First-principles data

Q: What does binary-encounter-Bethe (BEB) theory on Hartree-Fock orbitals with an ωB97M-V threshold give for gaseous Zr(NHMe)(OMe)3 (name: trimethoxo(methylamido)zirconium) (remark: not checked against measurements; Hartree-Fock's electronic state may differ from DFT's)?
A: The electron-impact total ionization cross section (TICS) at 10 eV is 0.330 Å², the electron-impact total ionization cross section (TICS) at 12 eV is 0.788 Å², the electron-impact total ionization cross section (TICS) at 15 eV is 2.58 Å², the electron-impact total ionization cross section (TICS) at 20 eV is 6.84 Å², the electron-impact total ionization cross section (TICS) at 30 eV is 13.8 Å² and the electron-impact total ionization cross section (TICS) at 50 eV is 20.0 Å².